adsorbed tin cluster of 4 atoms on clean RuO2(110), lowest in energy among the heaped or upright isomers
functional: PBEsol
remark: the slab's magnetism may be an artefact; the heaped form may be barely stable, or a saddle
shortest intracluster Sn–Sn distance: 2.85 Å
shortest distance to a surface O atom: 2.09 Å
overall charge state of the cluster from Bader charge analysis: 2.51 e
sum of the Hirshfeld spin moments of the cluster atoms: 0.0 Bohr magnetons
cluster/support interaction energy with the isolated cluster kept at its adsorbed geometry (positive for attraction): 5.88 eV

cluster of 2 Sn atoms on pristine, unpassivated wurtzite ZnO(10-10), minimum-energy surface-parallel geometry
functional: r2SCAN+rVV10
shortest intracluster Sn–Sn distance: 2.85 Å
shortest distance to a surface O atom: 2.20 Å
overall charge state of the cluster from Bader charge analysis: 0.73 e
sum of the Hirshfeld spin moments of the cluster atoms: 0.0 Bohr magnetons
cluster/support interaction energy with the isolated cluster kept at its adsorbed geometry (positive for attraction): 3.33 eV

Sn_3 on unpassivated Ge(100) p(2×2) (buckled-dimer reconstruction), lowest in energy among the heaped or upright isomers
functional: r2SCAN+rVV10
shortest intracluster Sn–Sn distance: 2.81 Å
shortest distance to a surface Ge atom: 2.63 Å
overall charge state of the cluster from Bader charge analysis: 0.40 e
sum of the Hirshfeld spin moments of the cluster atoms: 0.0 Bohr magnetons
cluster/support interaction energy with the isolated cluster kept at its adsorbed geometry (positive for attraction): 3.34 eV

a 6-atom Sn cluster on bare TiC(100), lowest heaped or upright form
functional: r2SCAN+rVV10
shortest intracluster Sn–Sn distance: 2.90 Å
shortest distance to a surface C atom: 2.24 Å
overall charge state of the cluster from Bader charge analysis: 0.93 e
sum of the Hirshfeld spin moments of the cluster atoms: 0.0 Bohr magnetons
cluster/support interaction energy with the isolated cluster kept at its adsorbed geometry (positive for attraction): 9.63 eV

a 5-atom Sn cluster on bare CoSi2(111), ending in a Si-Co-Si trilayer, lowest flat-lying form
functional: r2SCAN+rVV10
shortest intracluster Sn–Sn distance: 3.29 Å
shortest distance to a surface Co atom: 2.69 Å
overall charge state of the cluster from Bader charge analysis: 1.46 e
sum of the Hirshfeld spin moments of the cluster atoms: 0.0 Bohr magnetons
cluster/support interaction energy with the isolated cluster kept at its adsorbed geometry (positive for attraction): 11.66 eV

3-atom tin cluster on the (111) surface of rhodium, lowest in energy among the heaped or upright isomers
functional: PBEsol
shortest intracluster Sn–Sn distance: 2.84 Å
shortest distance to a surface Rh atom: 2.60 Å
overall charge state of the cluster from Bader charge analysis: 0.94 e
sum of the Hirshfeld spin moments of the cluster atoms: 0.0 Bohr magnetons
cluster/support interaction energy with the isolated cluster kept at its adsorbed geometry (positive for attraction): 6.94 eV